DFT results

According to WC, Te (P21) (remark: doubtful: it includes the strain energy of another functional's geometry) has a ΔE (vs. P41 phase) of 8.99 meV atom⁻¹.